Compound; Symmetry; Case; Functional; Remark; Result; expt.
La5Pd2Al; Fmmm; Ge substituting for Al, 1 in 4; r2SCAN meta-GGA; -; electronic density of states near the Fermi level (within about 0.4 eV) 1.066 states/eV per atom; -
ordered Hg0.4Zn0.6S(100); Imm2; 5.9 Å film; HISS+SOC; -; calculated bandgap energy 3.08 eV; -
ordered K0.5Na0.5MgP; P4mm; neutral missing P atom (site 1 of 2), 24-atom cell, from the pure elements; SevenNet-0 (machine-learned potential); -; E_form 2.68 eV; -
ordered Cd0.4Hg0.4Zn0.2S(100); I-4m2; 6.1 Å film; HSE06 hybrid DFT; -; surface energy 0.36 J/m2; -
Ba2Sn3S8; C2/m; As substituting for S (site 2 of 3), 1 in 16; HSE06 hybrid DFT; -; "calculated maximum bandgap in the neighbourhood of the Fermi energy 1.264 eV; calculated occupied-unoccupied gap 1.264 eV; cell spin magnetic moment 1 μ_B; maximum spin magnetic moment on a single atom 0.410 μ_B"; -
CGe3Si2; I-4m2; -; r2SCAN+D3(BJ); -; calculated bandgap energy 0.00 eV; -
Ag2La3SrZn2; Cm; -; HSE06 hybrid DFT; -; V/N 29.0 Å^3/atom; -
AlS2Sn(100); I4/mcm; 15.6 Å film; r2SCAN+SOC; -; surface energy 0.06 J/m2; -
In2Ga2S3Te; Pm; Pb substituting for In (6-fold site), 1 in 8; HSE06 hybrid DFT; -; "calculated occupied-unoccupied gap 0.559 eV; cell spin magnetic moment 1 μ_B; maximum spin magnetic moment on a single atom 0.163 μ_B"; -
SrGaAlSe4; P4/nbm; -; r2SCAN meta-GGA; -; conduction-band effective mass 0.33 mₑ; -
GaNiPtSc(10-10); P6_3mc; 3.6 Å film; HSE06 hybrid DFT; -; calculated bandgap energy 0.00 eV; -
CuS3Sb; C2/m; -; DFT-LDA; -; ΔHf -0.15 eV per atom; -
Zr5Al3; I4/mcm; (101) surface, 9.6 Å film; r2SCAN meta-GGA; -; work function φ 3.75 eV; Zr5Al3 (phase not stated): work function = 3 eV (1550 K, approximate)
B2CoIrSc; I-4m2; neutral missing Ir atom, 25-atom cell, from the pure elements; r2SCAN+rVV10; doubtful: it includes the strain energy of another functional's geometry; E_form 3.53 eV; -
InAl2B2As5; R3m; (11-20) surface, 7.6 Å film; HISS; -; ionization energy 5.78 eV; -
Co2Ni(100); I4/mmm; 6.1 Å film; MS1; -; magnetization M 1.52 μB per atom; -